First-principles data

According to BEEF-vdW, Li2Ba2ZrSe3S2 [C2/m] has a harmonic mean of the directional hole effective masses of 0.805 m₀.